Computed values

BiGa₂OF₇ (space group Imm2) by DFT (r2SCAN) → electron density of states mass 1.9 m_e, effective density of conduction states at 300 K 6.8e+19 per cm³, distance to the next conduction band 0.65 eV, hole mass 2.1 m_e, hole density of states mass 11 m_e, effective density of valence states at 300 K 9.1e+20 per cm³
phase II PCl₅ by r2SCAN+rVV10 → electron density of states mass 4.2 m_e, effective density of conduction states at 300 K 2.2e+20 per cm³, distance to the next conduction band 0.00 eV, hole mass 4.9 m_e, hole density of states mass 5.5 m_e, effective density of valence states at 300 K 3.2e+20 per cm³
K₂Pt(CN)₄I₂ (space group P2₁/c) by DFT (r2SCAN) → electron density of states mass 2.2 m_e, effective density of conduction states at 300 K 8.1e+19 per cm³, distance to the next conduction band 0.06 eV, hole mass 1.9 m_e, hole density of states mass 4.1 m_e, effective density of valence states at 300 K 2e+20 per cm³
CsTlRuCl6 (space group P312) by r2SCAN+rVV10 → electron density of states mass 4.5 m_e, effective density of conduction states at 300 K 2.4e+20 per cm³, distance to the next conduction band 1.55 eV, hole mass 10 m_e, hole density of states mass 19 m_e, effective density of valence states at 300 K 2.1e+21 per cm³
Rb₂LiRhF₆ (space group Fm-3m) by DFT (r2SCAN) → electron density of states mass 6.3 m_e, effective density of conduction states at 300 K 3.9e+20 per cm³, distance to the next conduction band 0.26 eV, hole mass 9.2 m_e, hole density of states mass 28 m_e, effective density of valence states at 300 K 3.8e+21 per cm³
Li2BeSiTe4 (space group I-4) by r2SCAN+rVV10 → electron density of states mass 0.61 m_e, effective density of conduction states at 300 K 1.2e+19 per cm³, distance to the next conduction band 0.95 eV, hole mass 0.53 m_e, hole density of states mass 0.49 m_e, effective density of valence states at 300 K 8.6e+18 per cm³
SrNiF₄ (space group I4/mcm) by r2SCAN+U → electron density of states mass 2.4 m_e, effective density of conduction states at 300 K 9.5e+19 per cm³, distance to the next conduction band of its spin 0.13 eV, distance to the conduction bottom of the other spin 1.76 eV, hole mass 4.3 m_e, hole density of states mass 6.4 m_e
CsEu(SeO4)2 (space group R-3) by DFT (r2SCAN) → electron density of states mass 11 m_e, effective density of conduction states at 300 K 9e+20 per cm³, distance to the next conduction band of its spin 3.87 eV, distance to the conduction bottom of the other spin 3.84 eV, hole mass 15 m_e, hole density of states mass 14 m_e
K₂Cu₅(OH)₄Cl₈·2H₂O (space group Pc) by DFT (r2SCAN) → electron density of states mass 5.6 m_e, effective density of conduction states at 300 K 3.4e+20 per cm³, distance to the next conduction band of its spin 0.00 eV, distance to the conduction bottom of the other spin 0.19 eV, hole mass 8.4 m_e, hole density of states mass 4.9 m_e
Li₂PbThTe₄ (space group P2/m) by r2SCAN+rVV10 → electron density of states mass 1.1 m_e, effective density of conduction states at 300 K 2.9e+19 per cm³, distance to the next conduction band 0.71 eV, hole mass 0.52 m_e, hole density of states mass 1.5 m_e, effective density of valence states at 300 K 4.8e+19 per cm³
SrNi₂Ti₂O₇ (space group Fmm2) by r2SCAN+U → electron density of states mass 5.4 m_e, effective density of conduction states at 300 K 3.1e+20 per cm³, distance to the next conduction band of its spin 0.00 eV, hole mass 3.2 m_e, hole density of states mass 6.4 m_e, effective density of valence states at 300 K 4e+20 per cm³
La3BiSe6 (space group Cmc21) by r2SCAN+rVV10 → electron density of states mass 1.6 m_e, effective density of conduction states at 300 K 5.3e+19 per cm³, distance to the next conduction band 0.29 eV, hole mass 1.9 m_e, hole density of states mass 3.8 m_e, effective density of valence states at 300 K 1.9e+20 per cm³
ordered Cd₀.₅Zn₀.₅SiP₂ (space group I-4) by DFT (r2SCAN) → electron density of states mass 0.52 m_e, effective density of conduction states at 300 K 9.5e+18 per cm³, distance to the next conduction band 0.46 eV, hole mass 0.57 m_e, hole density of states mass 0.83 m_e, effective density of valence states at 300 K 1.9e+19 per cm³
BaZrSi2O7 (space group P21/c) by DFT (r2SCAN) → electron density of states mass 8.3 m_e, effective density of conduction states at 300 K 6e+20 per cm³, distance to the next conduction band 0.00 eV, hole mass 6.7 m_e, hole density of states mass 6.7 m_e, effective density of valence states at 300 K 4.3e+20 per cm³
Cs₂Ag₂ZrTe₄ (space group C222) by r2SCAN+rVV10 → electron density of states mass 0.62 m_e, effective density of conduction states at 300 K 1.2e+19 per cm³, distance to the next conduction band 0.52 eV, hole mass 0.82 m_e, hole density of states mass 0.86 m_e, effective density of valence states at 300 K 2e+19 per cm³
Ca₂Ti₆O₁₁N₂ (space group Cm) by DFT (r2SCAN) → electron density of states mass 3.6 m_e, effective density of conduction states at 300 K 1.7e+20 per cm³, distance to the next conduction band 0.17 eV, hole mass 15 m_e, hole density of states mass 10 m_e, effective density of valence states at 300 K 8.5e+20 per cm³